the aqueous cleavage of the Ga-As bond of Ga(OH)2(H2O)-AsH2 (a cluster model of GaAs) by OH⁻ (3 further explicit waters, etchant at 1 mol/L, an alternative to the lowest path found, hydrolysis) was studied in PBE0-D3(BJ)/SMD//B3LYP-D4 (remark: this method missed its lab check; the metal has fewer neighbors than in many solids, so may react far more easily than its film; the metal may hold too few waters; ωB97M-V's barriers on metals are below measured ones), where its Gibbs energy of activation at 25 °C taken as the largest increase from the reactants or any preceding minimum equals 108.6 kJ mol⁻¹.